## SiOCH, modeled as methylated amorphous SiO2 with 2.8 Si-CH3 and 1.4 OH per nm², reaction O-H* + RuCpEt(CO)2 → O-RuEt(CO)2* + CpH (RuCpEt(CO)2 = dicarbonyl(cyclopentadienyl)(ethyl)ruthenium), 1.45 nm² surface unit cell
rev-vdW-DF2//r2SCAN+rVV10 results
remark: r2SCAN+rVV10 missed its lab check on barriers; one patch of a glass that a learned potential made; the slab may have a lower form
activation energy from the adsorbed state: 1.29 eV
ETS − E(separated reactants): 0.60 eV

## biaxially strained (+1.5%) clean Si(001)-(2×1), reaction SiH2Cl2(g) → SiH2Cl* + Cl* (dissociative adsorption; the two halves go to the two atoms of one dimer) at whichever two nearby dimer atoms give the lowest path (bare Si and bare Si), surface cell area 2.44 nm²
rev-vdW-DF2//r2SCAN+rVV10 results
remark: r2SCAN+rVV10 missed its lab check on barriers; a barrierless path may exist
activation barrier relative to the adsorbed state: 0.15 eV
saddle-point energy relative to the separated reactants: -0.27 eV
reverse activation energy: 1.97 eV
effective energy barrier (largest climb from any state to any later state on the path): 0.15 eV